SSe<sub>5</sub>SnZr<sub>2</sub> in #156 by TASK => mean electron effective mass 0.49 electron masses
GaIn<sub>7</sub>S<sub>4</sub>Se<sub>4</sub> in #156, +1.5% biaxial strain in the (0001) plane by rev-vdW-DF2 (remark: doubtful: the gap is so narrow that the bands may be inverted) => mean electron effective mass 0.09 electron masses